DFT results

OH-terminated amorphous SiO2 (4.1 OH nm⁻²), reaction OH* + pyrrole → NC4H4* + H2O, A = 1.45 nm², P = 10 Pa / transition-state theory on optB88-vdW//r²SCAN+rVV10 (remark: r2SCAN+rVV10 missed its lab check on sticking probabilities; an approximate top, which may be no true saddle; one patch of a glass that a learned potential made; the adsorbed and transition states count from slightly different forms of the surface; the slab has a lower form) / log10 of the net rate per site in s⁻¹, ignoring competing reactions (150 °C) -8.4 / log10 of the net rate per site in s⁻¹, ignoring competing reactions (250 °C) -6.8 / log10 of the net rate per site in s⁻¹, ignoring competing reactions (350 °C) -5.7 / log10 of the net rate per site in s⁻¹, ignoring competing reactions (450 °C) -5.0